Ru2PtNiAl4 (110) (P4/mmm, no. 123) (10.6 Å film) was studied in r²SCAN, where its mean distance to the nearest neighbour equals 2.518 Å, its distance between the film's outermost nuclei equals 8.606 Å and its shortest distance between two atoms equals 2.417 Å.